First-principles data

- In2S2Se, Sb substituting for Se in a sheet, 11.1% Sb: PBEsol+D3 work function 5.89 eV
- BeSb2Si in I-42d, tetragonal, (110) slab, film thickness 8.2 Å: LDA electron affinity 4.71 eV